Computed values

tetragonal BaIn4 (space group I4/mmm, #139), (110) facet by DFT-r2SCAN → γ_surf 0.58 J m-2
cubic CaMg3O4 (space group Pm-3m, #221), (210) facet by r2SCAN+rVV10 → γ_surf 1.43 J m-2
orthorhombic AlSn15O32 (space group Fmmm, #69), (001) facet by DFT-r2SCAN → γ_surf 1.25 J m-2
trigonal Ti3Mn2Rh (space group P-3m1, #164), (10-10) facet by DFT-r2SCAN → γ_surf 2.23 J m-2